Calculated properties

At the GGA-PBEsol level, ordered La2Cu4GeSb0.5P2.5 in Fmm2 shows an electronic DOS in a window of about ±0.4 eV centered on the Fermi energy of 0.207 states/eV per atom and a mixing enthalpy with respect to P-4m2 La2Cu4GeSb3 and P-4m2 La2Cu4GeP3 of 4.859 meV atom⁻¹.
At the LDA level, a Sn atom occupying an Al lattice site (site 2 of 3) in ordered Ga0.625Al0.375As0.125Sb0.875 in Pmm2 (on 1 of 6 sublattice sites) (remark: doubtful: it includes the strain energy of another functional's geometry) shows a substitutional energy of 0.70 eV.